First-principles data

[DFT-r2SCAN] VNiRhIr in Pmmm: n(Ir 5d) per atom summed over filled states = 8.0, mean energy of the filled iridium 5d states measured from the Fermi level = -3.66 eV
[DFT-r2SCAN] monoclinic ScAu₂Zn₂ in P2₁/m, No. 11: n(Sc 3d) per atom summed over filled states = 2.2, mean energy of the filled scandium 3d states measured from the Fermi level = -2.64 eV, n(Au 5d) per atom summed over filled states = 9.7, mean energy of the filled gold 5d states measured from the Fermi level = -5.29 eV, n(Zn 3d) per atom summed over filled states = 10, mean energy of the filled zinc 3d states measured from the Fermi level = -7.76 eV
[DFT-r2SCAN] La4PdN in C2/c: n(La 5d) per atom summed over filled states = 2.0, mean energy of the filled lanthanum 5d states measured from the Fermi level = -1.55 eV, n(La 4f) per atom summed over filled states = 0.2, mean energy of the filled lanthanum 4f states measured from the Fermi level = -1.81 eV, n(Pd 4d) per atom summed over filled states = 9.2, mean energy of the filled palladium 4d states measured from the Fermi level = -3.43 eV
[DFT-r2SCAN] tetragonal InBO₂ in P4₁, No. 76: n(In 5s) per atom summed over filled states = 1.6, occupied In 5s band centre relative to the VBM = -2.60 eV, n(In 5p) per atom summed over filled states = 0.8, occupied In 5p band centre relative to the VBM = -3.15 eV, n(B 2p) per atom summed over filled states = 1.1, occupied B 2p band centre relative to the VBM = -7.19 eV
[DFT-r2SCAN] monoclinic CuAu₈Zn₂ in C2/m, No. 12: n(Cu 3d) per atom summed over filled states = 9.8, mean energy of the filled copper 3d states measured from the Fermi level = -2.26 eV, n(Au 5d) per atom summed over filled states = 9.8, mean energy of the filled gold 5d states measured from the Fermi level = -4.63 eV, n(Zn 3d) per atom summed over filled states = 10, mean energy of the filled zinc 3d states measured from the Fermi level = -7.77 eV
[r²SCAN+rVV10] hexagonal CsRb₄KSb₂ in P-6m2, No. 187: n(Cs 5p) per atom summed over filled states = 6.0, occupied Cs 5p band centre relative to the VBM = -9.64 eV, n(Rb 4p) per atom summed over filled states = 6.0, occupied Rb 4p band centre relative to the VBM = -12.59 eV, n(K 3p) per atom summed over filled states = 6.0, occupied K 3p band centre relative to the VBM = -15.23 eV
[DFT-r2SCAN] PrInO3 in Pnma: n(O 2p) per atom summed over filled states = 4.9, occupied O 2p band centre relative to the VBM = -1.59 eV
[DFT-r2SCAN] orthorhombic SrCu₅P₂ in Immm, No. 71: n(Cu 3d) per atom summed over filled states = 9.7, mean energy of the filled copper 3d states measured from the Fermi level = -3.32 eV, n(P 3p) per atom summed over filled states = 4.4, mean energy of the filled phosphorus 3p states measured from the Fermi level = -4.30 eV